{"compound": "TiIrO3", "space_group": "R-3", "method": "PBE", "atomic volume [A^3/atom]": 10.9}
{"compound": "AgBF4", "space_group": "Cmcm", "system": "on the lattice of NaBF4", "method": "PBEsol", "⟨dNN⟩ [Å]": 1.569, "average Ag-site bond length (8 nearest neighbors) [Å]": 2.479}